Sn on C's site next to a vacancy of C in C (space group Fd-3m) (charge -1, spin 1/2, about C2h symmetry, nucleus: C with 4 C at 1.52 to 1.55 Å, 2.4 Å from the atom with the most spin, mean of 4 alike) was studied in HSE06, where its isotropic ¹³C hyperfine coupling constant equals 9.01 MHz, its b(¹³C) (where A∥ = a + 2b) equals 1.78 MHz, its net unpaired spin inside the atomic Voronoi polyhedron equals 0.012 electrons, its Ns↑ − Ns↓ in the atom's PAW sphere equals 0.001 electrons and its p-projected spin magnetization within the atom's PAW sphere equals 0.009 electrons.